Simulation summary

BaSrMnWO6 (F-43m) was studied in r2SCAN (remark: doubtful: the cell and its end members may not have kept one structure), where its enthalpy of mixing ΔH_mix from the Fm-3m end members Ba2MnWO6 and Sr2MnWO6 equals 5.703 meV/atom.